First-principles data

compound  space group  case  method  remark  result
Pd$_{3}$Mn$_{5}$  No. 65  -  r2SCAN meta-GGA  -  energy gain of noncollinear order over the lowest collinear state 0.0 meV per magnetic atom; stabilisation energy of non-collinear magnetic order at fixed crystal structure 0.0 meV per magnetic atom; energy gain of noncoplanar order over the lowest coplanar or collinear state 0.0 meV per magnetic atom; stabilisation energy of the lowest-energy order found (collinear or non-collinear) with respect to the candidate's own magnetic order 0.0 meV per magnetic atom; net moment per magnetic atom from an unconstrained noncollinear calculation 0.61 μ_B; magnetisation μ₀M with spins free to rotate 0.31 T
VTiZrO$_{6}$  No. 14  -  r2SCAN+U  -  atomic volume 11 Å³ per atom
KSbTe$_{2}$  No. 15  -  an optimally tuned hybrid (PBE-based)  -  tuned short-range exact-exchange mixing parameter 30.4 %; WF spread Ω for the orbital used to tune the hybrid 2.98 Å²
Al2S3  R-3c  -  r2SCAN, harmonic  -  r2SCAN frequency of the lowest optical mode at Γ (negative values denote imaginary frequencies) 174 cm-1; largest vibrational wavenumber at the Brillouin-zone centre (r2SCAN, LO shift omitted) 411 cm-1; lowest cell-doubling phonon frequency (r2SCAN, negative if imaginary) 119 cm-1; r2SCAN most negative phonon frequency (0 if no imaginary modes) 0 cm-1; maximum phonon frequency (r2SCAN) 487 cm-1; average phonon frequency (r2SCAN) 278 cm-1
W$_{4}$Ta$_{2}$Hf  No. 166  -  r2SCAN meta-GGA  -  atomic volume 18 Å³ per atom
ScTh$_{2}$  No. 139  -  r2SCAN meta-GGA  -  atomic volume 30 Å³ per atom
CoSnWO6  P2  -  r2SCAN+U+rVV10  -  calculated minimum vertical gap between the valence and conduction bands 1.92 eV
Ge$_{2}$SiS$_{6}$  No. 43  -  r2SCAN+rVV10  -  density ρ 2.71 g/cc; E$_{compound}$ − E$_{competing}$ phases 11 meV/atom; cohesive energy E$_{c}$ 3.99 eV/atom
Cr3Si4O12  P21  -  r2SCAN+U+rVV10  the magnetic order is undecided  maximum magnetic moment on an individual atom 3.15 μ_B; magnetic polarization J 0.11 T; energy by which FM order is favored over the best competing order -7 meV per magnetic atom
W2N3  P63/mmc  -  r2SCAN meta-GGA  -  atomic volume 11 Å³ per atom
Nb$_{2}$GaAgS$_{5}$  No. 31  -  r2SCAN+rVV10  -  atomic volume 19 Å³ per atom
Hf$_{2}$CoSe$_{6}$  No. 164  -  optB86b-vdW  -  magnetic moment per atom 0.0 μB per atom
Cu$_{2}$PF  No. 2  -  r2SCAN+rVV10  -  enthalpy of formation -0.8 eV/atom
SiONH  No. 190  -  HSE06 hybrid DFT  -  calculated band gap 5.6 eV
Re$_{2}$CrMo$_{6}$C$_{9}$  No. 189  -  r2SCAN meta-GGA  -  bulk modulus K 381 GPa
VTiSi$_{4}$  No. 181  -  r2SCAN meta-GGA  -  calculated band gap 0.0 eV
CuNiCoFeO4  P21/c  -  r2SCAN+U  -  magnetic moment per atom 0.0 μB per atom
Zr$_{2}$InFeAsO$_{5}$  No. 14  double counting: following, bands: r2scan, kelvin: 600  r2SCAN+DMFT at 600 K, paramagnetic  -  charge gap of the paramagnetic DMFT solution 0.0 eV; long-time local moment from DMFT 1.89 μ_B; DMFT instantaneous local magnetic moment 2.46 μ_B
TaO$_{2}$  No. 165  without spin polarization  r2SCAN meta-GGA  -  enthalpy of formation -2.8 eV/atom
Sn$_{2}$YbPb$_{3}$S$_{8}$  No. 1  -  r2SCAN+rVV10  -  density ρ 5.91 g/cc; E$_{compound}$ − E$_{competing}$ phases 101 meV/atom; cohesive energy E$_{c}$ 3.87 eV/atom
Ca$_{3}$AsP  No. 73  -  HSE06 hybrid DFT  -  calculated band gap 2.3 eV
TiWS4  Cm  -  r2SCAN+rVV10  -  enthalpy of formation -1.2 eV/atom
Cs3AuSn4  P-4m2  (210) surface  r2SCAN meta-GGA  -  γ$_{surf}$ 0.2 J/m^2
Nb$_{2}$Si  No. 140  without spin polarization  r2SCAN meta-GGA  -  density ρ 7.26 g/cc; cohesive energy E$_{c}$ 6.48 eV/atom; electronic DOS g(E$_{F}$) 0.596 per eV per atom